{"compound": "silver cadmium gallium sulfide AgCd2GaS4", "space_group": "Pmn21", "system": "Ni incorporated on the Ga sublattice (NiGa), 1 in 4", "method": "MACE-MPA-0 (machine-learned potential)", "substitution energy [eV]": 2.3}
{"compound": "intermetallic Fe3Pt", "space_group": "P63/mmc", "method": "r²SCAN", "formation energy [eV/atom]": -0.1}